{"compound": "amorphous SiO2 with 4.1 OH per nm²", "system": "reaction O-[C5H13O2Si]* + Hf(OtBu)4 → O-Hf(OtBu)3* + [C5H13O2Si]OtBu (Hf(OtBu)4 = tetrakis(tert-butoxo)hafnium) at a full inhibitor layer of trimethoxy(propyl)silane (bound by Si(nPr)(OMe)3 + H* → SiC5H13O2* + CH4O; 2.8 per nm²), less one molecule per cell,, 1.45 nm² cell", "method": "r²SCAN+rVV10", "remark": "an unconfirmed saddle; one patch of a glass that a learned potential made; the slab has a lower form", "reacting Si-O distance at the transition state (shorter of two) [Å]": 1.68, "longer active Si-O distance in the transition state [Å]": 2.39, "reacting Hf-O distance at the transition state (shorter of two) [Å]": 2.35, "longer active Hf-O distance in the transition state [Å]": 2.50}